Computed values

Formula	Symmetry	Method	Remark	Bulk over shear modulus	Longitudinal sound speed [km/s]	Transverse sound speed [km/s]	Mean sound speed [km/s]	Debye temperature [K]	Minimum lattice thermal conductivity [W/(m K)]
BiSb5	Cc	r2SCAN+rVV10	metallic, and in good metals electrons carry most of the heat	1.59	3.10	1.81	2.01	189	0.37